{"formula": "m-HfO2", "case": "pair made of a calcium atom occupying a hafnium lattice site and a tungsten atom occupying a hafnium lattice site (Ca_Hf–W_Hf), charge -1, spin 1/2, about C1 symmetry, nucleus: O with 1 W at 1.90 Å, 1 Hf at 2.07 Å and 1 Ca at 2.38 Å, 1.9 Å from the atom with the most spin", "xc": "PBEsol on HSE06 geometries", "remark": "the sign means little, as η is near 1", "¹⁷O quadrupolar coupling constant CQ [MHz]": -2.57}
{"formula": "ordered Hf0.5Zr0.5O2", "sg": "Pc", "case": "pair made of an yttrium atom occupying a hafnium lattice site and an oxygen vacancy (Y_Hf–V_O), polar orthorhombic phase, Hf and Zr in alternate (001) planes, charge 0, spin 1/2, on the O site with 2 Hf and 1 Zr at a mean 2.11 Å, about C1 symmetry, nucleus: O with 2 Hf at 2.02 to 2.21 Å and 1 Zr at 2.15 Å, 4.05 Å from the atom with the most spin", "xc": "r2SCAN on HSE06 geometries", "¹⁷O quadrupolar coupling constant CQ [MHz]": 1.54, "spin-up minus spin-down electron count in the atom's Voronoi cell [electrons]": 0.038}
{"formula": "alpha-Al2O3", "sg": "R-3c", "case": "Hf on Al's site next to Y on Al's site, charge 0, spin 1/2, about C3 symmetry, nucleus: O with 3 Al at 1.81 to 1.96 Å and 1 Y at 2.09 Å, 4.05 Å from the atom with the most spin, mean of 3 alike", "xc": "r2SCAN on HSE06 geometries", "¹⁷O quadrupolar coupling constant CQ [MHz]": 3.32, "spin-up minus spin-down electron count in the atom's Voronoi cell [electrons]": 0.008}
{"formula": "magnesium oxide MgO", "case": "iron atom occupying a magnesium lattice site (Fe_Mg), charge -1, spin 3/2, about D2h symmetry, nucleus: O with 5 Mg at 2.01 to 2.09 Å and 1 Fe at 2.22 Å, 2.22 Å from the atom with the most spin, mean of 2 alike", "xc": "r2SCAN on HSE06 geometries", "¹⁷O quadrupolar coupling constant CQ [MHz]": 0.45, "spin-up minus spin-down electron count in the atom's Voronoi cell [electrons]": 0.032}
{"formula": "monoclinic ZrO2", "sg": "P21/c", "case": "Pd on Zr's site, charge -3, spin 1/2, about C1 symmetry, nucleus: O with 3 Zr at 2.12 to 2.17 Å and 1 Pd at 2.26 Å, 2.26 Å from the atom with the most spin", "xc": "r2SCAN on HSE06 geometries", "remark": "the sign means little, as η is near 1", "¹⁷O quadrupolar coupling constant CQ [MHz]": 1.30}
{"formula": "tetragonal HfSiO4", "sg": "I4_1/amd", "case": "nickel atom occupying a hafnium lattice site (Ni_Hf), charge -2, spin 1, about C2v symmetry, nucleus: O with 1 Si at 1.61 Å, 1 Hf at 2.16 Å and 1 Ni at 2.20 Å, 2.2 Å from the atom with the most spin, mean of 2 alike", "xc": "DD-PBE0 on HSE06 geometries", "remark": "the sign means little, as η is near 1", "¹⁷O quadrupolar coupling constant CQ [MHz]": -2.83}
{"formula": "low quartz (SiO2)", "case": "pair made of a sulfur atom occupying an oxygen lattice site and sodium at an interstitial site (S_O–Na_i), charge 0, spin 1/2, about C1 symmetry, nucleus: O with 2 Si at 1.59 to 1.73 Å and 1 Na at 2.48 Å, 1.73 Å from the atom with the most spin", "xc": "r2SCAN on HSE06 geometries", "¹⁷O quadrupolar coupling constant CQ [MHz]": -4.40, "spin-up minus spin-down electron count in the atom's Voronoi cell [electrons]": 0.123}
{"formula": "tetragonal rutile SnO2", "case": "mercury atom occupying a tin lattice site (Hg_Sn), charge 0, spin 1, about D2h symmetry, nucleus: O with 2 Sn at 2.04 to 2.05 Å and 1 Hg at 2.17 Å, 2.17 Å from the atom with the most spin, mean of 4 alike", "xc": "r2SCAN on HSE06 geometries", "¹⁷O quadrupolar coupling constant CQ [MHz]": 8.34, "spin-up minus spin-down electron count in the atom's Voronoi cell [electrons]": 0.235}